r²SCAN gives rhombohedral Al₄PtSi(101̄0) (space group R3̄m, No. 166) (3.7 Å film) a work function of 4.60 eV.
r²SCAN predicts that tetragonal GaPd₂SrSi(100) (space group P4/nmm, No. 129) (4.3 Å film) has a work function of 3.37 eV.
PBEsol predicts that the (010) surface of IrNi5 (space group Cm) (7.6 Å film) has a work function of 4.75 eV.
PBEsol predicts that tetragonal Zn₅ZrMg₄(110) (space group P4/mmm, No. 123) (4.5 Å film) has a work function of 3.63 eV.
BEEF-vdW gives a (110)-oriented slab of Zn₃Ni₂Pd (about 8 Å thick) a work function of 4.67 eV.
r²SCAN gives a (001) film of La3Y2Au3 (about 11 Å thick (on the ordered crystal's own axes), with Sc for the outermost Y) a work function of 2.99 eV.
r²SCAN+rVV10 gives monoclinic MoW₄Si₁₀(100) (space group C2/m, No. 12) (8.3 Å film) a work function of 4.57 eV.
PBEsol+D3 gives tetragonal ZnAgTe₂(110) (space group I4̄2d, No. 122) (4.4 Å film) a work function of 5.50 eV.
PBEsol gives orthorhombic WTi(110) (space group Cmme, No. 67) (3.9 Å film) a work function of 4.03 eV.
PBEsol gives a (110)-oriented slab of AlHf (about 12 Å thick, with Ti for the outermost Hf) a work function of 3.55 eV.
vdW-DF3-opt2 gives orthorhombic Pt₂LaGe(110) (space group Pnma, No. 62) (7.7 Å film) a work function of 3.90 eV.
r²SCAN+rVV10 gives the (11-20) surface of Be2Hf (space group P6/mmm) (7.5 Å film) a work function of 4.45 eV.